Calculated properties

| compound | space group | system | theory | result |
|---|---|---|---|---|
| Ca-Cu-Bi compound CaCuBi | F-43m, #216 | (110) surface plane, 4.7-Å-thick slab | HSE06 | electron affinity 2.7 eV |
| AgAuAl2O4 | C2/m | - | PBEsol | mean electron effective mass 0.66 electron masses |